DFT results

When gaseous SeCl⁻ (singlet, anion of: selenium monochloride) is calculated with ωB97X-D3(BJ), the q_Hirshfeld(Se) is -0.66 e and the q_Hirshfeld(Cl) is -0.34 e.
We ran DFT (PBEsol) on the band of the antisymmetric B-H stretch of BH2 bonded to Si (one mode per cell) at the reacting site after the step BH3(g) → BH2* + H* (at two bonded surface atoms (bare Si and bare Si)) on otherwise H-passivated (110) surface of Si (1.3 nm² cell) (remark: the product may have lower forms) and found that its average length of the stretching bonds is 1.204 Å.
When bis(ethylcyclopentadienyl)ruthenium adsorbed on a full inhibitor layer of 1,2,4-triazole (bound by triazole → C2H3N3*; 3.8 per nm²), less one molecule per cell, on bare Ru(0001) surface (1.57 nm² cell) is calculated with transition-state theory on optB88-vdW//r2SCAN+rVV10 (remark: not checked against measurements; with estimated vibrations), the Arrhenius E_a for molecular desorption at 250 °C is 1.09 eV, the 150 °C rate constant for desorption as the intact molecule, as log10(k/s⁻¹) is 5.2, the 250 °C rate constant for desorption as the intact molecule, as log10(k/s⁻¹) is 7.7 and the 350 °C rate constant for desorption as the intact molecule, as log10(k/s⁻¹) is 9.4.
When an O atom (neighbours Zn at 1.92 Å (which has 4 O), In at 2.07 Å (5 O), In at 2.20 Å (6 O)) in non-crystalline InGaZnO4 formed by cooling at 270 kelvin per picosecond (defect-free, quenched sample 1, 1 eV broadening, energy scale calibrated to ZnO's measured peak) is calculated with r2SCAN with a full core hole (remark: such values missed their lab check; a learned potential made the glass), the photon energy at which the O K-edge absorption cross section first reaches 0.25 Mb is 531.30 eV, the center of mass of the O K-edge XAS spectrum between 528 and 548 eV is 538.37 eV, the O K-edge XANES peak energy (peak 1 of 2) is 533.3 eV and the O K-edge NEXAFS peak energy (2nd peak out of 2) is 537.8 eV.
When an O atom (bonded to 2 In and 2 Zn; 3.42 Å from the defect) at an O vacancy (charge 0; the missing O was bonded to 4 In; nearest metals In at 1.7 Å, In at 1.9 Å, In at 2.1 Å, In at 2.6 Å and Zn at 3.2 Å) in a-InGaZnO (In:Ga:Zn = 5:1:3) is calculated with r2SCAN meta-GGA (remark: such values missed their lab check; a learned potential made the glass; it may ionize in a larger cell), the ¹⁷O quadrupolar coupling constant C_Q is -2.56 MHz and the asymmetry parameter of the nuclear quadrupole interaction is 0.53.
We ran r2SCAN meta-GGA on the (31-42) twin boundary in WC-type WC and found that its largest interstitial void radius, measured to the nearest nucleus is 1.97 Å.
When Ga-doped monoclinic ZrO2 (P21/c) with Ga on 6.25% of cation sites and charge-compensating vacancies on 1.56% of O sites (clamped to the polar phase's (001) plane at +1% biaxial strain, in its own lowest orientation, one quasi-random Zr30Ga2O63 cell) is calculated with r2SCAN+rVV10, the volume per cation site is 34.65 Å³ and the σ_in-plane, mean (+ tensile, − compressive) is -3.4 GPa.
When a Ga atom (neighbours O at 1.83, 1.83 and 1.86 Å; nearest metal Ga at 2.83 Å; 4.89 Å from the defect) with the most spin in its sphere at an O vacancy holding one H (charge 0; as H on metal; the missing O was bonded to 2 Ga and 1 Zn; nearest metals Zn at 1.9 Å, Ga at 1.9 Å, Ga at 2.3 Å, Zn at 3.3 Å and Ga at 3.3 Å) in amorphous Ga-Zn-O with Ga:Zn = 1:1 is calculated with HSE06 on r2SCAN geometries (remark: not checked against measurements; a learned potential made the glass; this method's Ga and In couplings were 30 to 70% too small in two measured radicals; the isotropic part lacks core polarization; this form is never the stable one in HSE06), the isotropic hyperfine coupling a_iso of gallium-69 is 1026 MHz, the principal value of A(⁶⁹Ga) with the smallest magnitude is 959 MHz, the principal ⁶⁹Ga hyperfine coupling constant of intermediate magnitude is 962 MHz and the ⁶⁹Ga hyperfine principal value (largest in magnitude) is 1158 MHz.
When gaseous NiCl2(NHMe2)⁻ (doublet, anion of: dichloro(dimethylamine)nickel) is calculated with ωB97X-D3(BJ), the q_Hirshfeld(Ni) is -0.07 e, the least positive Hirshfeld charge at a single Cl center is -0.51 e, the highest Hirshfeld charge on any Cl atom is -0.49 e, the Hirshfeld charge on the dimethylamine ligand is 0.07 e, the Hirshfeld spin density on Ni is 0.94 and the minimum Hirshfeld spin population on any Cl atom is 0.01.
When the Cr_Ti defect in rock-salt titanium(IV) carbide (Fm-3m) is calculated with RPBE (remark: not checked against measurements), the defect relaxation volume is -3.7 Å³, the on-site magnetic moment of the solute is 1.0 μ_B, the defect-induced change in total magnetic moment is 1.1 μ_B, the slope of the defect formation energy versus biaxial strain in the (001) plane (tensile positive) is 84 meV/% and the formation energy change per unit tensile strain under [100] uniaxial stress is 34 meV/%.
When a free-standing ZrO2 slab (parent phase: polar orthorhombic Pca21, orientation: (001), cation layers: 6) (polar axis c, 1×2 cell, with 3 × (OH⁻ added on the positive face and H⁺ added on the negative face) per 53 Å² cell) is calculated with HSE06 on r2SCAN+rVV10 geometries (remark: not checked against measurements; sensitive to the arrangement of H), the vacuum level difference between the polar faces (positive minus negative) is 0.57 eV.
We ran ωB97M-V//ωB97X-D3(BJ) on gaseous Al(tBu)Cl2 (name: (tert-butyl)dichloroaluminium) and found that its ionisation energy (vertical) is 9.62 eV and its IE_ad is 8.67 eV.
When the gas-phase dissociative ionization e⁻ + MoCp2F → MoCpF + Cp⁺ + 2 e⁻ is calculated with ωB97M-V//ωB97X-D3(BJ) (remark: not checked against measurements), the thermochemical threshold E_th(0 K) is 11.73 eV.
We ran ωB97M-V without VV10//ωB97X-D3(BJ) on gaseous SbCl3(OH2) (name: aquatrichloroantimony) (remark: not checked against measurements) and found that its mean static electronic polarisability is 13.9 Å³.
We ran harmonic transition-state theory on RPBE//rev-vdW-DF2 on the H-transfer step from adsorbed SiH3Br to the Mo(110) surface, SiH3Br* → SiH2Br* + H* (remark: it probably has a faster way to split; no saddle was found on the path) and found that its log10 of the forward rate constant in s⁻¹ at 200 °C is 13.0, its log10 of the forward rate constant in s⁻¹ at 300 °C is 13.1, its log10 of the forward rate constant in s⁻¹ at 400 °C is 13.1, its log₁₀(k_−1/s⁻¹), reverse step, per site with θ = 1 for each reacting adsorbate, T = 300 °C is 9.6 and its base-10 logarithm of the reactive sticking coefficient at 300 °C is 0.0.
When an isolated system of one neutral fluorine atom and one neutral tantalum atom (lowest electronic state found, relative to the separate atoms) is calculated with scalar-relativistic r2SCAN (remark: not checked against measurements; lacks spin-orbit coupling, which matters here), the interatomic potential energy U(r) at r = 1.4 Å is -0.163 eV and the interatomic potential energy U(r) at r = 1.5 Å is -3.469 eV.